{"formula": "reaction Ru(cymene)(chd)* + O* → Ru(cyclo[C(CH(CH3)2)CHCHC(CH2)CHCH])(chd)* + OH* on Ru(0001)", "case": "chd: 1,3-cyclohexadiene, cymene: p-cymene", "xc": "rev-vdW-DF2", "C-H distance in the transition state (breaking bond) [Å]": 1.42, "H-O distance in the transition state (forming bond) [Å]": 1.40, "magnitude of the transition state's imaginary frequency (rigid slab) [cm-1]": 1394, "net Bader charge on the adsorbate in the transition state [e]": -0.85, "zero-point correction to the forward barrier [eV]": -0.15}